| Formula | System | Method | Cell volume per cation at the saddle point [Å3] | Calculated energy band gap (at the transition state) [eV] |
|---|---|---|---|---|
| substoichiometric polar Pca2_1 HfO2 with uncompensated oxygen vacancies occupying 3.12% of the O sublattice | (001) film, -2% biaxial strain, Hf32O62 supercell, uniform switching with polar and spacer layers exchanging roles | r²SCAN+rVV10 | 32.14 | 1.70 |